DFT results

DFT-PBEsol run on Fe2OSe in #65, (001) plane strained biaxially by +1% finished: net magnetic moment = 0.0 μB/atom
DFT-PBEsol run on Lu2PBi in #166 finished: formation energy = -1.1 eV/atom
DFT-PBE run on MgAg2Al in #225 finished: volume = 17 Å³/atom
PBE+D3 run on Sn2CGe in #31 finished: density of states within about 0.2 eV of the Fermi level = 0.083 states/eV per atom